crystal & system & method & remark & result \\
\hline
an In vacancy with added 3 H near the interface of amorphous Al2O3 on amorphous In3GaZn2O8 & 2.3 Å into the amorphous In3GaZn2O8 from interface 1 & HISS & one site in one model; the same calculation in HSE06 missed its lab check & +3/+2 CTL referenced to the VBM of amorphous In$_3$GaZn$_2$O$_8$ 1.33 eV; +2/0 CTL referenced to the VBM of amorphous In$_3$GaZn$_2$O$_8$ 1.60 eV \\
W_In near the a-HfO$_2$/a-In$_3$GaZn$_2$O$_8$ interface & 6.6 Å from interface 1 on the amorphous In$_3$GaZn$_2$O$_8$ side & HSE06 hybrid DFT & one site in one model; one charge is only metastable; the glass itself may hold the carrier; this method missed its lab check & +3/+2 CTL referenced to the VBM of amorphous In$_3$GaZn$_2$O$_8$ 2.60 eV \\